Task: estimate the r2SCAN result for the (111) surface of Ti2WAl [Fm-3m].
Answer: surface energy γ 2.53 J/m^2

Task: estimate the PBEsol result for the (0001) face of Na3Sc8Zr3S16 [R3m, No. 160].
Answer: surface energy γ 0.47 J/m^2

Task: estimate the r2SCAN result for the (20-3) face of La4Cu2Te3 [C2/m, No. 12].
Answer: surface energy γ 0.60 J/m^2

Q: What does r2SCAN give for the (211) surface of Sr4Ti3GeO12 [Im-3m] (remark: may be polar)?
A: The surface energy γ is 2.17 J/m^2.

Task: estimate the r2SCAN result for the (001) face of Li12Mg3Hf2Zr7N18 [C2/m, No. 12].
Answer: surface energy γ 0.53 J/m^2

Q: What does r2SCAN give for the (10-12) face of GaHf3N2 [P63/mmc, No. 194]?
A: The surface energy γ is 1.95 J/m^2.

Task: estimate the PBEsol result for the (110) face of RbNi2P4 [I4/mmm, No. 139] (non-spin-polarized).
Answer: surface energy γ 0.59 J/m^2

Q: What does r2SCAN give for the (100) face of RhIrP [Pnma, No. 62]?
A: The surface energy γ is 1.60 J/m^2.